DFT results

TaIr2 [P2/m]; MACE-MPA-0 (machine-learned potential); average volume per atom: 15 Å3/atom